Calculated properties

## TiTaGe (001) surface [I4/mmm], 21.2 Å slab
r²SCAN results
near-Fermi-level density of states (DOS, window half-width ≈ 0.2 eV): 0.604 states/eV per atom

## TaNbIn (100) surface [I4mm], 8.7 Å slab
r²SCAN results
near-Fermi-level density of states (DOS, window half-width ≈ 0.2 eV): 1.028 states/eV per atom

## IrCu (001) surface [P4/nmm], 14.0 Å slab
HSE06 results
near-Fermi-level density of states (DOS, window half-width ≈ 0.2 eV): 0.798 states/eV per atom

## Mn2AuC (11-20) surface [R-3m], 4.3 Å slab
PBEsol results
near-Fermi-level density of states (DOS, window half-width ≈ 0.2 eV): 0.702 states/eV per atom
degree of spin polarisation around EF: -9.51 %
largest local spin magnetic moment μ_spin: 2.634 Bohr magnetons

## CoCu4Al5 [C2/m]
WC results
near-Fermi-level density of states (DOS, window half-width ≈ 0.2 eV): 0.332 states/eV per atom

## Mg3Sc4Hf [P4/mmm], (110) surface, 4.5 Å film
HSE06 results
near-Fermi-level density of states (DOS, window half-width ≈ 0.2 eV): 0.831 states/eV per atom

## Ir3B2 [Fdd2]
r²SCAN results
near-Fermi-level density of states (DOS, window half-width ≈ 0.2 eV): 0.528 states/eV per atom

## CsNa2Bi [P-3m1]
LDA results
near-Fermi-level density of states (DOS, window half-width ≈ 0.2 eV): 0.186 states/eV per atom

## Zr4AuAg [P4/mmm]
PBEsol results
near-Fermi-level density of states (DOS, window half-width ≈ 0.2 eV): 0.595 states/eV per atom

## Y2CoZn [Fm-3m]
SCAN+rVV10 results
near-Fermi-level density of states (DOS, window half-width ≈ 0.2 eV): 0.693 states/eV per atom
Fermi-surface average of vF: 4.437 10⁵ m/s

## α-Hf
LDA results
near-Fermi-level density of states (DOS, window half-width ≈ 0.2 eV): 0.850 states/eV per atom

## TiV6Mn2 [C2/m], (100) surface, 13.2 Å film
r2SCAN+rVV10 results
near-Fermi-level density of states (DOS, window half-width ≈ 0.2 eV): 1.086 states/eV per atom